Task: estimate the r2SCAN result for orthorhombic Cs2CdTiS4 [Fddd].
Answer: electronic band gap at the r2SCAN level without SOC 2.53 eV

Task: estimate the r2SCAN+rVV10 shifted to the HSE06 gap result for monoclinic RbKHgBr4 [P2_1/m].
Answer: RI (long-wavelength limit) 1.80, electronic part of the relative permittivity (εel) 3.25, index of refraction at 589 nm 1.86, double refraction at long wavelengths 0.025, 589 nm birefringence 0.016 and Vd 18

Task: estimate the r2SCAN result for EuSiN2 [I-42d].
Answer: magnetic moment on the europium atom 6.75 μB and magnetic moment on the nitrogen atom -0.04 μB

Task: estimate the r2SCAN result for tetragonal Ti2Rh2Cu2InAl [P-4m2].
Answer: reflectance (λ = 450 nm) 46 %, reflectance (λ = 550 nm) 49 %, reflectance (λ = 633 nm) 52 % and reflectance (λ = 650 nm) 53 %

Task: estimate the r2SCAN result for Mg4CuAg2 [R-3m].
Answer: mean Bader basin volume V_Bader of Mg 7.3 Å3, mean Bader basin volume V_Bader of Cu 24.3 Å3 and mean Bader basin volume V_Bader of Ag 39.6 Å3

Task: estimate the r2SCAN result for CaLa2Pd9 [R-3m].
Answer: DOS at the Fermi level 0.45 per eV per atom

Q: What does r2SCAN+U give for monoclinic Na2UPuBr8 [P2/m]?
A: The minimum Pu–Br interatomic distance is 2.83 Å, the minimum U–Br interatomic distance is 2.87 Å and the minimum Na–Br interatomic distance is 2.94 Å.

Q: What does HSE06 give for monoclinic Co3RhTe8 [C2/m]?
A: The theoretical E_gap is 0.0 eV.